Computed values

Q: What does LDA on r²SCAN+rVV10 geometries give for a free-standing (-101) film of 8 cation layers cut from monoclinic (P21/c) HfO2 (at +3% biaxial strain, bare) (remark: not checked against measurements)?
A: The surface energy σ (mean of both faces, relative to the equally strained crystal) is 1.47 J m-2, the formation energy from unstrained monoclinic (P21/c) bulk is 535.0 meV per cation, the energy of the corresponding bulk at the same strain with respect to unstrained monoclinic (P21/c) bulk is 112.8 meV per cation and the absolute value of the vacuum-level discontinuity across the film is 0.00 eV.

Q: What does r²SCAN on r²SCAN+rVV10 geometries give for a free-standing (112) film of 8 cation layers cut from tetragonal (P42/nmc) Hf0.5Zr0.5O2 (indexed on a 3.6 × 3.6 × 5.2 Å cell, Hf and Zr in alternate planes, with 3 × (O replaced by NH) on each face per 37 Å² cell) (remark: not checked against measurements)?
A: The surface energy σ (mean of both faces, relative to the crystal and free NH3 and H2O at 0 K) is 2.88 J m-2, the energy with respect to the bulk monoclinic (P21/c) phase and isolated NH3 and H2O molecules at 0 K is 938.2 meV per cation and the parent bulk phase energy with the monoclinic (P21/c) bulk set to zero is 114.1 meV per cation.